Simulation summary

- alpha-Al2O3, nearest-neighbor V_O–Ca_Al pair, charge +2, spin 1/2, about C1 symmetry, nucleus: O with 4 Al at 1.87 to 2.01 Å, 2.52 Å from the atom with the most spin: DD-PBE0 on HSE06 geometries ¹⁷O Fermi contact term -15.1 MHz, A_dip(¹⁷O) (A∥ = A_iso + 2A_dip) -15.3 MHz, ¹⁷O NQCC -1.17 MHz, N↑ − N↓ in the atom's Voronoi cell 0.084 electrons
- monoclinic HfO2 in P21/c, In on Hf's site next to N on O's site, charge -1, spin 1/2, on the O site with 3 Hf at a mean 2.08 Å, about C1 symmetry, nucleus: O with 3 Hf at 2.04 to 2.15 Å, 2.77 Å from the atom with the most spin: DFT-HSE06 (remark: this charge is never the stable one) ¹⁷O Fermi contact term -12.9 MHz, A_dip(¹⁷O) (A∥ = A_iso + 2A_dip) -5.62 MHz, ¹⁷O NQCC 0.99 MHz, ηQ 0.65, N↑ − N↓ in the atom's Voronoi cell 0.033 electrons, Ns↑ − Ns↓ in the atom's PAW sphere 0.002 electrons
- monoclinic ZrO2 in #14, nearest-neighbor Si_Zr–Ge_Zr pair, charge -1, spin 1/2, about C1 symmetry, nucleus: O with 1 Ge at 1.82 Å and 2 Zr at 2.11 to 2.18 Å, 1.82 Å from the atom with the most spin: PBEsol on HSE06 geometries (remark: this charge is never the stable one) ¹⁷O Fermi contact term -43.7 MHz, A_dip(¹⁷O) (A∥ = A_iso + 2A_dip) -9.81 MHz, ¹⁷O NQCC -4.55 MHz, N↑ − N↓ in the atom's Voronoi cell 0.062 electrons
- ZrSiO4 in #141, nearest-neighbor P_Si–P_Si pair, charge +1, spin 1/2, about Cs symmetry, nucleus: O with 1 P at 1.52 Å and 2 Zr at 2.27 to 2.34 Å, 2.27 Å from the atom with the most spin: DD-PBE0 on HSE06 geometries (remark: this charge is never the stable one) ¹⁷O Fermi contact term 6.83 MHz, A_dip(¹⁷O) (A∥ = A_iso + 2A_dip) -0.94 MHz, ¹⁷O NQCC -5.32 MHz, N↑ − N↓ in the atom's Voronoi cell 0.038 electrons